Simulation summary

PdTe5 (#10), shear strain of +1.8% between the [100] and [010] directions | HSE06 | mean density of states in a window of roughly ±0.2 eV centred on EF: 0.287 states/eV per atom | energy relative to the unstrained structure: 1.015 meV per atom | stress in shear: 0.482 GPa
ordered SrMg0.5Zn0.5 (#123) | SCAN | mean density of states in a window of roughly ±0.2 eV centred on EF: 0.750 states/eV per atom | mean magnitude of the group velocity on the Fermi surface: 4.483 10⁵ m/s
NbMo7 (#65) | r²SCAN | mean density of states in a window of roughly ±0.2 eV centred on EF: 0.545 states/eV per atom
Ca2Au3Si (#166) | PBEsol | mean density of states in a window of roughly ±0.2 eV centred on EF: 0.373 states/eV per atom | G_Hill: 37.71 GPa | VRH Young's modulus: 99.73 GPa | elastic stiffness c11: 147.2 GPa | elastic stiffness c12: 68.15 GPa | elastic stiffness c13: 65.02 GPa
NaAlSi (#129) | MS2 | mean density of states in a window of roughly ±0.2 eV centred on EF: 0.102 states/eV per atom
SnCd3Se2Te2 (#160), in the unit cell of SnGe3Se2Te2 | rVV10 | mean density of states in a window of roughly ±0.2 eV centred on EF: 0.224 states/eV per atom
Ag2CuAl (#44) | r²SCAN | mean density of states in a window of roughly ±0.2 eV centred on EF: 0.265 states/eV per atom | mean magnitude of the group velocity on the Fermi surface: 10.83 10⁵ m/s | direction-averaged Drude plasma frequency: 8.018 eV | mean ρ0 × λ over crystal directions: 9.294 10⁻¹⁶ Ω m²
Ti2WC2 (R3m) | HSE06 | mean density of states in a window of roughly ±0.2 eV centred on EF: 0.181 states/eV per atom
Hf2PtPd (#65) | r²SCAN | mean density of states in a window of roughly ±0.2 eV centred on EF: 0.825 states/eV per atom | mean magnitude of the group velocity on the Fermi surface: 5.443 10⁵ m/s
ZrTaSi (#139) | SG4 | mean density of states in a window of roughly ±0.2 eV centred on EF: 0.499 states/eV per atom | G_Hill: 67.16 GPa | VRH Young's modulus: 177.5 GPa | elastic stiffness c11: 213.3 GPa | elastic stiffness c12: 191.2 GPa | elastic stiffness c13: 84.83 GPa
Hf2TiVN (#123), in the unit cell of Hf2TiTaN | MS-PBEl | mean density of states in a window of roughly ±0.2 eV centred on EF: 0.823 states/eV per atom | max. atomic spin moment ms: 0.001 μB
MoPt2-type VNi2, -2.4% equibiaxial strain in (001) | r²SCAN | mean density of states in a window of roughly ±0.2 eV centred on EF: 0.748 states/eV per atom | mean magnitude of the group velocity on the Fermi surface: 3.866 10⁵ m/s | energy relative to the unstrained structure: 18.77 meV per atom | mean in-plane stress σ∥ (positive = tensile): -11.68 GPa